Calculated properties

orthorhombic Si2N2O, interstitial palladium diffusion, net charge 0 | DFT (r2SCAN) | migration barrier (along [0 0 1]): 0.44 eV
ZnP2S6 (C2/c), point defect v_S, Wyckoff position 8f (0.13, 0.29, 0.1) | hybrid DFT (HSE06) (remark: further charges may be stable) | transition level above valence band (+2/0): 0.93 eV | transition level below conduction band (+2/0): 2.11 eV
marcasite-type RuTe2, point defect Br_Te, defect formation energy minimized over growth conditions | r2SCAN with HSE06 band edges | formation energy with Fermi level in mid gap: 1.57 eV
ordered CdTe0.875Se0.125 (F-43m), point defect Mn_Cd, 16e site (0.13, 0.13, 0.13) | r2SCAN+rVV10 with HSE06 band edges | unpaired electrons (charge 0): 5
(100)-oriented double perovskite Ba2ScNbO6 surface (Fm-3m), outermost layer Ba2O2, subsurface ScNbO4, from the bulk band edges | hybrid DFT (HSE06) | ionization potential: 4.5 eV
chalcopyrite CdSnAs2, point defect Ho_Cd | r2SCAN+rVV10 with HSE06 band edges (remark: 4f levels left out) | transition level above valence band (+1/0): 0.27 eV | transition level below conduction band (+1/0): 0.00 eV
Nb3TeS3 (P63/m), random substitutional alloy | r2SCAN+rVV10 | formation energy: -1.1 eV/atom
ordered MgTe0.5Se0.5 (P3m1), point defect Al_Mg, 1b position, (x, y, z) = (1/3, 2/3, 0.46), growth chemical potentials giving the defect its lowest E_form | r2SCAN+rVV10 with HSE06 band edges | formation energy with Fermi level in mid gap: -0.23 eV